Computed values

Crystal	Symmetry	Case	Functional	Remark	Electron band mass [m₀]
BaTeP2O8	C2/m, No. 12	-	MS0	-	1.50
MgSnAs2O8	C2/m	on the lattice of MgSnP2O8	DFT-PBEsol	-	0.36
Bi3SbS2Te4	R3m, No. 160	-	r²SCAN+D3(BJ)	-	0.18
C16H8Te3	P212121	-	HSE06+D3(BJ)	doubtful	3.90